Calculated properties

compound, case, theory, remark, zinc-67 quadrupolar coupling C_Q [MHz]
amorphous InGaZnO4 of low density (5.53 g/cm³), "Zn atom (bonded to 4 O; 3.22 Å from the defect) at an O vacancy holding one H (charge +1; as H on metal; the missing O was bonded to 2 In and 1 Ga; nearest metals Ga at 2.0 Å, In at 2.1 Å, In at 2.7 Å, Ga at 3.0 Å and Zn at 3.3 Å)", LAK on r²SCAN geometries, "such values missed their lab check; a learned potential made the glass; the sign means little, as η is near 1", -18.2